First-principles data

* alpha-N [Pa-3]: DFT (LDA) volume 17 Å³/atom